Simulation summary

ordered Cs<sub>1.5</sub>Rb<sub>0.5</sub>AuBi in Pm
functional: r²SCAN+SOC
electron effective mass m*: 0.25 m_e

ordered Mg<sub>1.5</sub>Zn<sub>0.5</sub>SnO<sub>3</sub> in Pm
functional: rVV10
remark: doubtful
electron effective mass m*: 0.69 m_e

LiAuCl<sub>2</sub> in I-42d
functional: r²SCAN+D3(BJ)
electron effective mass m*: 0.43 m_e

MgPb2ZnTe4 in R3m
functional: HSE
electron effective mass m*: 0.50 m_e

MgCd2Zn5S8 in P3m1
functional: mBJ
electron effective mass m*: 0.29 m_e

ordered YAl<sub>0.5</sub>In<sub>0.5</sub>I<sub>4</sub> in P-1
functional: rVV10
remark: doubtful
electron effective mass m*: 0.84 m_e

NaIrS<sub>2</sub> in R-3m
functional: GGA-PBEsol
electron effective mass m*: 0.35 m_e

Rb2MnF5Br in I4mm
functional: PBEsol+U
electron effective mass m*: 1.28 m_e

BaLa2TiO6 in R3
functional: r²SCAN
electron effective mass m*: 3.03 m_e

dolomite-type SrMgC<sub>2</sub>O<sub>6</sub>
functional: PBEsol+D3(BJ)
electron effective mass m*: 1.30 m_e

NaNCO in R3m, at p = 7.5 GPa
functional: r²SCAN
electron effective mass m*: 0.60 m_e

Ca3Zn3BiP2H3 in R3
functional: WC
electron effective mass m*: 0.44 m_e

Ca<sub>3</sub>SbBrCl<sub>2</sub> in P4/mmm
functional: MGGAC
electron effective mass m*: 0.44 m_e

MgMnSe<sub>2</sub> in Cm
functional: r²SCAN
remark: not the ground state
electron effective mass m*: 1.79 m_e

PbCdSn<sub>2</sub>Se<sub>4</sub> in C2/m
functional: HISS+SOC
electron effective mass m*: 0.23 m_e

HfPbGe<sub>2</sub>O<sub>8</sub> in Pmmm
functional: AM05
electron effective mass m*: 0.20 m_e

Mg2CdZn3Se6 in P3m1
functional: r²SCAN
electron effective mass m*: 0.15 m_e

BaSiTe<sub>3</sub> in P-1
functional: r²SCAN+D4
remark: doubtful
electron effective mass m*: 0.91 m_e

CsZnSbBr<sub>6</sub> in P312
functional: r²SCAN
remark: doubtful
electron effective mass m*: 1.10 m_e

CsLiS in P4/nmm
functional: LAK
remark: doubtful
electron effective mass m*: 0.72 m_e

RbCdIrBr6 in P312
functional: r²SCAN
remark: doubtful
electron effective mass m*: 4.70 m_e

Sr<sub>3</sub>GeO in Imma
functional: r²SCAN
electron effective mass m*: 0.14 m_e

Sr<sub>2</sub>Pb in Fm-3m
functional: r²SCAN
remark: doubtful
electron effective mass m*: 0.51 m_e

SnTiSiGeO<sub>7</sub> in P1
functional: r²SCAN+rVV10
remark: doubtful
electron effective mass m*: 3.62 m_e